Os (0001) on an In2O3 (01−12) (corundum structure) substrate by r2SCAN+rVV10 (remark: this method failed a lab check: a work of adhesion's change between two substrates) => ideal work of separation (W_sep) 2.29 J m-2, metal–substrate work of adhesion Wa (not exceeding 2σ_metal) 2.29 J m-2, contact angle (CA) 112 degrees
film of Ti3B4 (001) (Immm) on KI (100) (Fm-3m) by r2SCAN+rVV10 (remark: this method failed a lab check: work of separation) => separation work 0.33 J m-2